niobium germanide (Nb5Ge3) (I4/mcm) / LDA (VWN) / computed Eg 0.00 eV; vs observed: band gap = 0 eV (a metal, no gap)
PbCdSeTe (R3m), uniaxial strain ε = -1.5% along [11-20] / HSE06 / computed Eg 0.53 eV
WAsBr, sheet, +1% in-plane biaxial strain / BLYP / softest optical mode frequency at q = 0 (negative if unstable) 120.7 1/cm
potassium cobalt iodide (K2CoI4) (P2_1/m), +0.8% (001) biaxial strain / PBEsol (remark: doubtful) / directional harmonic mean hole mass ⟨1/mh*⟩⁻¹ 2.937 mₑ